Simulation summary

| compound | symmetry | system | functional | remark | minimum first-shell coordination distance d_min of As [Å] | maximum distance from As to its first-shell neighbors [Å] |
|---|---|---|---|---|---|---|
| Cd₂Ge₂AsP₃ | C2 | - | HSE06 hybrid DFT | - | 2.429 | 2.642 |
| LuScAs₂O₈ | I-4m2 | +4.5% shear deformation between [001] and [100] | r2SCAN meta-GGA | doubtful: two programs disagree under PBEsol | 1.674 | 1.694 |